Calculated properties

With transition-state theory on ωB97M-V//r²SCAN+rVV10, we obtain for bis(cyclopentadienyl)dimethylhafnium adsorbed on a full inhibitor layer of bis(dimethylamino)dimethylsilane (bound by SiMe2(NMe2)2 + H* → SiC4H12N* + C2H7N; 2.1 per nm²), less one molecule per cell, on amorphous SiO2 with 4.1 OH per nm² (1.45 nm² cell, gas at 10 Pa) (remark: not checked against measurements; one patch of a glass that a learned potential made; the reference layer relaxed to a lower form; the slab has a lower form; with estimated vibrations) a log10 of the equilibrium fractional coverage of the molecular (non-dissociated) precursor state at 250 °C, ignoring its reactions of -5.6.